At the LDA level, tetragonal Pd1 Ru1 Ti4 (P4/mmm) shows a density of states within about 0.2 eV of the Fermi level of 0.650 states/eV per atom.

According to HISS, tetragonal Al1 Rh2 Ta1 (I4/mmm) has a density of states within about 0.2 eV of the Fermi level of 0.089 states/eV per atom.